{"compound": "rhombohedral Zn2SeTe", "space_group": "R3m", "system": "+2% uniaxial strain along [0001], other dimensions held", "method": "DFT-PBEsol", "strain energy [meV per atom]": 2.942, "uniaxial stress (tension positive) [GPa]": 2.017}
{"compound": "ZnHgSSe", "space_group": "Pmm2", "system": "+3% biaxial strain in the (001) plane", "method": "SCAN", "strain energy [meV per atom]": 9.059, "average in-plane stress (σ_xx + σ_yy)/2 (tensile > 0) [GPa]": 1.897}
{"compound": "WMoTe4", "system": "sheet, +1.5% uniaxial strain in its plane, at right angles to a shortest lattice vector, other dimensions held", "method": "Stillinger-Weber (force field)", "strain energy [meV per atom]": 2.190, "in-plane uniaxial stress (+ tensile, − compressive) [N/m]": 1.260}
{"compound": "trigonal WMoSTe3", "space_group": "P3m1", "system": "-2.4% biaxial strain in the (0001) plane", "method": "rev-vdW-DF2", "strain energy [meV per atom]": 16.22, "average in-plane stress (σ_xx + σ_yy)/2 (tensile > 0) [GPa]": -4.735}
{"compound": "hexagonal barium chloride (BaCl2)", "space_group": "P-62m", "system": "-0.5% uniaxial strain along [11-20]", "method": "SevenNet-l3i5+D3(BJ) (machine-learned potential)", "strain energy [meV per atom]": 0.077, "uniaxial stress (tension positive) [GPa]": -0.173}
{"compound": "MnCoPd3Ni3", "space_group": "P-4m2", "system": "-1% uniaxial strain along [001]", "method": "SevenNet-l3i5 (machine-learned potential)", "strain energy [meV per atom]": 0.453, "uniaxial stress (tension positive) [GPa]": -1.088}
{"compound": "orthorhombic NiGe", "space_group": "Pnma", "system": "+1.5% biaxial strain in the (001) plane, other dimensions held", "method": "PET-OMAD-S (machine-learned potential)", "strain energy [meV per atom]": 6.211, "average in-plane stress (σ_xx + σ_yy)/2 (tensile > 0) [GPa]": 4.879}
{"compound": "tetragonal Fe5Co3Pt2", "space_group": "P4/mmm", "system": "-3% biaxial strain in the (001) plane, other dimensions held", "method": "DFT-PBEsol", "remark": "doubtful", "strain energy [meV per atom]": 32.85}